Q: What does r²SCAN give for magnesium on the germanium site in zincblende Ge0.5Si0.5 (No. 216) (ordered model, charge -2)?
A: The on-site force constant of Mg (in any direction) is 9.0 eV/Å².

Q: What does r2SCAN+rVV10 give for a loss peak (mostly the O-H stretch of OH bonded to Si; the lower in wavenumber of 2 such) in the infrared difference spectrum (after less before, reacting groups only, field normal to the surface, 20 cm-1 line width) of the step O-H* + SiMe3Cl → O-SiMe2Cl* + CH4 on a-SiO2 surface at a coverage of 4.1 OH/nm² (1.5 nm² cell) (remark: not checked against measurements; one small patch, and a learned potential made the glass; the product may have lower forms)?
A: The infrared intensity lost (per cell, as that of one line of the same height) is 5.3 km/mol.